First-principles data

DFT-r2SCAN predicts that the HfIr–a-HfSiO4 interface (remark: a learned potential made the glass) has a vacuum WF of the gate electrode with the dielectric removed of 3.51 eV and an unrelaxed work of separation of 2.66 J m⁻².

r2SCAN+rVV10 predicts that P63/mmc Zr3Al3C5(0001) on F-43m BAs(111)A, fit 2 has a minimum atom–atom distance between film and substrate of 2.11 Å and an interfacial dipole shift of -1.60 eV.